First-principles data

An In atom (neighbours O at 2.10, 2.11, 2.11, 2.19 and 2.21 Å; nearest metal Ga at 3.12 Å; 5.01 Å from the defect) at an O vacancy (charge +1; the missing O was bonded to 3 In and 1 Ga; nearest metals In at 1.7 Å, Ga at 2.0 Å, In at 2.5 Å, In at 2.5 Å and Zn at 3.3 Å) in amorphous InGaZnO4 of low density (5.53 g/cm³) was studied in r2SCAN (remark: a learned potential made the glass; this form is never the stable one in HSE06), where its net s spin on the atom (in its PAW sphere) equals 0.005 electrons, its net p spin on the atom (in its PAW sphere) equals 0.002 electrons and its net d spin on the atom (in its PAW sphere) equals 0.001 electrons.